Calculated properties

Within r²SCAN, a Zn atom (bonded to 4 O; 3.48 Å from the defect) at interstitial H (charge +1; as a hydroxyl; nearest metals Zn at 2.3 Å, Ga at 2.3 Å, Zn at 2.8 Å, Ga at 2.9 Å and Ga at 3.0 Å) in non-crystalline In–Ga–Zn oxide with [In]:[Ga]:[Zn] = 1:3:2 (remark: such values missed their lab check; a learned potential made the glass; includes a lasting rearrangement of the glass) is found to have a ⁶⁷Zn quadrupolar coupling constant C_Q of -25.7 MHz and an asymmetry parameter η of the electric field gradient tensor of 0.34.
an F interstitial at the Σ5 (210)/[001] symmetric tilt GB in NiSi2 (fluorite structure) (ground-state solute position, one solute per 1.30 nm² of boundary) was studied in r²SCAN, where its shortest F–Ni interatomic distance involving the solute equals 2.18 angstrom.
Within HSE06 on r2SCAN+rVV10 geometries, Li/Nb co-doped rocksalt GaN with 4.17% Li and 4.17% Nb on the cation sites (relaxed lattice parameters and positions (zero stress), one Ga44Li2Nb2N48 SQS, no configurational averaging) (remark: not checked against measurements) is found to have a ΔEv relative to wurtzite (anion alignment) of -0.07 eV and a LUMO level relative to the wurtzite phase's LUMO, aligned at the anions of -1.01 eV.
An O atom (bonded to 3 Ga; 3.64 Å from the defect) at interstitial H (charge -1; as a hydroxyl; nearest metals Ga at 2.3 Å, Ga at 2.5 Å, Ga at 2.7 Å, Ga at 2.8 Å and Ga at 3.0 Å) in amorphous Ga2O3 was studied in HSE06 on r2SCAN geometries (remark: such values missed their lab check; a learned potential made the glass; metals trap two of the electrons; includes a lasting rearrangement of the glass), where its ¹⁷O quadrupolar coupling constant C_Q equals 6.34 MHz.